Simulation summary

compound & space group & case & functional & remark & result & measured \\
\hline
KCuZrS₃ & #63 & - & r²SCAN & - & E_form -1.49 eV atom⁻¹ & - \\
URh₂Si₂ & #139 & - & r²SCAN & - & magnetic moment 0.00 μB/atom & - \\
LaRh₂In(110) surface & #225 & - & PBE & - & work function Φ 3.34 eV & - \\
La₂PTe & #166 & - & PBE & - & E_form -1.67 eV atom⁻¹ & - \\
LaScAu & #62 & - & r²SCAN & - & magnetic moment 0.00 μB/atom & - \\
thallium(I) orthophosphate (Tl₃PO₄) & #173 & - & r2SCAN+rVV10 & - & E_form -1.70 eV atom⁻¹ & - \\
BaCuP(101̄1) surface & #194 & - & r²SCAN & - & surface energy 0.85 J m⁻² & - \\
zirconium phosphite (Zr(HPO₃)₂) & #147 & - & r2SCAN+rVV10 & - & STH binding energy 0.61 eV; position of the hole polaron level relative to the valence band edge 1.90 eV & - \\
Zr₄Ta₃C₃N₅ & #8 & - & r²SCAN & - & crystal density 9.07 g/cm³; decomposition energy (negative if stable) 49 meV atom⁻¹; cohesion energy 7.58 eV atom⁻¹; N(E_F) 0.19 per eV per atom & - \\
Sc2RhGa & P4/mmm & - & r²SCAN & - & crystal density 6.17 g/cm³; decomposition energy (negative if stable) 24 meV atom⁻¹; cohesion energy 4.94 eV atom⁻¹; N(E_F) 0.53 per eV per atom & - \\
Li₂SnSe₃ & #9 & - & r2SCAN+rVV10 & - & magnetic moment 0.00 μB/atom & - \\
Nb3Rh2Pb2 & I4/mmm & - & r2SCAN+rVV10 & - & magnetic moment 0.00 μB/atom & - \\
Pt2Si & I4/mmm & (112) surface & r2SCAN+rVV10 & - & surface energy 1.83 J m⁻² & - \\
LaZrPt & P4/nmm & - & r²SCAN & - & E_form -0.91 eV atom⁻¹ & - \\
crystal of ZnSe with nitrogen doping of 10^17.5 per cm³, thermally annealed at 450 °C following 450 °C growth at anion share 0 under hydrogen at 10^−1 bar & - & - & VASP (PBEsol with hybrid band edges) & - & log10 p (cm^-3) 16.16; log10 dopant solubility [cm^-3] 19.38; dopant supersaturation -0.269 eV & - \\
c-GaN with 10^15.8 cm⁻³ of Mg incorporated during growth (900 °C, anion share 1, 10^0 bar hydrogen) and a subsequent anneal at 800 °C & - & - & our DFT code (r2SCAN) & hydrogen from H2 or its compound with the anion, whichever gives it the lower chemical potential & E_F(300 K) 0.250 eV; acceptor ionization energy 0.127 eV & - \\
yttrium oxide bromide (YOBr) & #59 & - & r2SCAN+rVV10 & - & crystal density 4.32 g/cm³; cohesion energy 6.07 eV atom⁻¹ & - \\
HfO2: polar orthorhombic HfO2 with 1 La and 1 Zr added, and 2 Hf and 1 O removed, in charge state −2, structure 47eea9 & - & - & our DFT code (PBEsol) & - & E − E_initial -0.47 eV & - \\
TiO2 & P42/nmc & - & r2SCAN+rVV10 & - & crystal density 4.55 g/cm³; decomposition energy (negative if stable) 109 meV atom⁻¹; cohesion energy 6.81 eV atom⁻¹ & TiO2 (phase not stated): cohesive energy 6.59 eV per atom (atomization enthalpy at 298 K, from measured heats, thermochemical cycle); TiO2 (rutile, P42/mnm): density 4.2 g/cm³ (293 K) \\
Ta₂TcRhAs₂ & #11 & - & r²SCAN & - & mean atomic volume 15.4 Å^3/atom & - \\
indium antimonate (InSbO₄) & #13 & - & r2SCAN+rVV10 & - & magnetic moment 0.00 μB/atom & - \\
NaGaP2S6 & P312 & - & HSE06 & - & theoretical E_g 2.44 eV & - \\
TiSnF6 & P-1 & - & r2SCAN+rVV10 & - & STH binding energy 1.18 eV; position of the hole polaron level relative to the valence band edge 2.59 eV & - \\
Li₂BaO₂ & #62 & oxygen vacancy & the study of a defect (r2SCAN, against HSE06's band edges) & - & energy of formation of the defect with the Fermi energy at the gap centre, in the growth limit that favours it -0.38 eV & - \\